Calculated properties

[LDA] TaRu3 in I4/mmm, fixed TaAl3 cell: average DOS within approximately ±0.2 eV of the Fermi level = 1.256 states/eV per atom, mean carrier speed at the Fermi energy = 3.634 10⁵ m/s
[MN15-L] In3GaAs4 in I4/mmm, 0.5 GPa: average DOS within approximately ±0.2 eV of the Fermi level = 0.543 states/eV per atom
[rev-vdW-DF2] TeO2F2 in P4/mmm: average DOS within approximately ±0.2 eV of the Fermi level = 0.062 states/eV per atom
[HSE06] B2 CoFe in Pm-3m: average DOS within approximately ±0.2 eV of the Fermi level = 0.160 states/eV per atom, spin polarisation of the electronic states near the Fermi level = 46.68 %, largest on-site spin moment = 3.288 μB [experimental value: ordered moment 3 μB (CuZn type, for Fe, ordered state)]
[PBEsol+SOC] Ru4Al5Ge in Cmmm: average DOS within approximately ±0.2 eV of the Fermi level = 0.213 states/eV per atom
[PBEsol] TaC in P-62m, -2% biaxial strain in the (10-10) plane: average DOS within approximately ±0.2 eV of the Fermi level = 0.659 states/eV per atom, energy relative to the unstrained structure = 8.431 meV atom⁻¹, average of the two in-plane principal stresses (tension taken as positive) = -5.595 GPa
[PBEsol+SOC] NbRu2Fe in P4/mmm: average DOS within approximately ±0.2 eV of the Fermi level = 0.805 states/eV per atom, largest on-site spin moment = 3.025 μB, maximum absolute m_orb over all atomic sites = 0.068 μB
[AM05] theta-Ni2Si in P63/mmc: average DOS within approximately ±0.2 eV of the Fermi level = 0.566 states/eV per atom
[HSE12s] TaCo3B2 in P6/mmm: average DOS within approximately ±0.2 eV of the Fermi level = 0.277 states/eV per atom
[LDA] LaNiSb2 in P4/nmm: average DOS within approximately ±0.2 eV of the Fermi level = 0.635 states/eV per atom
[LDA] Co4NiCu3 in R-3m, 7.5 GPa: average DOS within approximately ±0.2 eV of the Fermi level = 1.119 states/eV per atom, spin polarisation of the electronic states near the Fermi level = -68.65 %, largest on-site spin moment = 1.493 μB
[LDA] NbMoN2 in R-3m: average DOS within approximately ±0.2 eV of the Fermi level = 0.680 states/eV per atom, mean carrier speed at the Fermi energy = 5.242 10⁵ m/s
[HSE06] CoAg in R-3m (remark: doubtful: the run may have ended in a false, metastable or unconverged electronic or spin state): average DOS within approximately ±0.2 eV of the Fermi level = 0.490 states/eV per atom, spin polarisation of the electronic states near the Fermi level = -55.25 %, largest on-site spin moment = 2.217 μB
[PBEsol] Ta2Mn3Al in Cmmm, +2.4% (001) biaxial strain: average DOS within approximately ±0.2 eV of the Fermi level = 0.747 states/eV per atom, spin polarisation of the electronic states near the Fermi level = -75.49 %, largest on-site spin moment = 0.850 μB, energy relative to the unstrained structure = 18.93 meV atom⁻¹, average of the two in-plane principal stresses (tension taken as positive) = 9.311 GPa
[PBEsol] AlTi in C2/m: average DOS within approximately ±0.2 eV of the Fermi level = 1.002 states/eV per atom
[r2SCAN] Pt3Ni3PdSi2 in I-4m2, 6 GPa: average DOS within approximately ±0.2 eV of the Fermi level = 0.750 states/eV per atom
[PBEsol] Ta3Ru2CN4 in P3m1: average DOS within approximately ±0.2 eV of the Fermi level = 0.682 states/eV per atom
[r2SCAN] TaW2Ti4V2 in C2/m: average DOS within approximately ±0.2 eV of the Fermi level = 1.218 states/eV per atom
[r2SCAN] NbMoS4, sheet, in-plane strain: +1%, biaxial: average DOS within approximately ±0.2 eV of the Fermi level = 0.418 states/eV per atom, energy relative to the unstrained structure = 2.842 meV atom⁻¹, mean in-plane stress (σxx + σyy)/2 (negative in compression) = 1.549 N/m
[r2SCAN-L] MnNiGa in P63/mmc: average DOS within approximately ±0.2 eV of the Fermi level = 0.574 states/eV per atom, spin polarisation of the electronic states near the Fermi level = -34.94 %, largest on-site spin moment = 3.168 μB
[HSE06] Ti2NiSi2 in P4/mbm: average DOS within approximately ±0.2 eV of the Fermi level = 0.349 states/eV per atom, G_VRH = 113.5 GPa, Hill-averaged Young's modulus = 280.5 GPa, elastic stiffness c11 = 308.9 GPa, elastic stiffness c12 = 97.61 GPa, elastic stiffness c13 = 129.1 GPa
[r2SCAN] LaPdIn2Si in I4mm, [001], [100] shear strain component = +3.6%: average DOS within approximately ±0.2 eV of the Fermi level = 0.284 states/eV per atom, energy relative to the unstrained structure = 3.979 meV atom⁻¹, shear component of the stress tensor = 1.576 GPa
[r2SCAN] BaScB2O6 in R-3, uniaxially strained by +2% along [1-100], zero transverse strain (remark: doubtful: the cell may not be fully relaxed): average DOS within approximately ±0.2 eV of the Fermi level = 0.514 states/eV per atom
[BEEF-vdW] Fe4CoPt3 in P4/mmm, fixed Fe4CoNi3 cell: average DOS within approximately ±0.2 eV of the Fermi level = 1.006 states/eV per atom, spin polarisation of the electronic states near the Fermi level = 21.52 %, largest on-site spin moment = 2.462 μB
[r2SCAN] MgHg3S2Se2 in R3m: average DOS within approximately ±0.2 eV of the Fermi level = 0.390 states/eV per atom
[HSE06] Rb2Sc2P2S in I4/mmm: average DOS within approximately ±0.2 eV of the Fermi level = 0.156 states/eV per atom
[r2SCAN+rVV10] NiGe in C2/m: average DOS within approximately ±0.2 eV of the Fermi level = 0.358 states/eV per atom
[PBEsol] BiTe in Fm-3m: average DOS within approximately ±0.2 eV of the Fermi level = 0.759 states/eV per atom, mean carrier speed at the Fermi energy = 12.25 10⁵ m/s
[vdW-DF-C09] ScWMo4 in C2/m: average DOS within approximately ±0.2 eV of the Fermi level = 0.666 states/eV per atom
[vdW-DF] RuCoCuAl in P4mm: average DOS within approximately ±0.2 eV of the Fermi level = 1.227 states/eV per atom, mean carrier speed at the Fermi energy = 2.561 10⁵ m/s, spin polarisation of the electronic states near the Fermi level = -35.22 %, largest on-site spin moment = 0.914 μB
[SCAN+rVV10] UAuAs2 in P4/nmm: average DOS within approximately ±0.2 eV of the Fermi level = 1.865 states/eV per atom, spin polarisation of the electronic states near the Fermi level = 88.75 %, largest on-site spin moment = 2.166 μB
[AM05] V2Pt3 in Immm: average DOS within approximately ±0.2 eV of the Fermi level = 0.835 states/eV per atom